Computed values

compound  symmetry  theory  density of states within about 0.4 eV of the Fermi energy [states/eV per atom]
NiGa3  P42/mnm  HSE06  0.337